First-principles data

According to r²SCAN+rVV10, a loss peak (mostly the bend of CH bonded to two C and Hf) in the infrared difference spectrum (after less before, reacting groups only, field normal to the surface, 20 cm-1 line width) of the step O-Hf(C5H5)(OH)2* + H2O → O-Hf(OH)3* + CpH (earlier: HfCp(NMe2)3 binds at O-H and loses NMe2 as HNMe2, then H2O replaces the grafted group's NMe2 with OH, releasing HNMe2 (twice)) on (101)-oriented alpha-cristobalite SiO2 with 4.9 Q3 Si-OH surface sites per nm² (supercell cross-section 1.6 nm²) (remark: not checked against measurements; the product may have lower forms) has an equivalent single-line IR intensity of the bleach (peak-height basis, per cell) of 1.0 km/mol.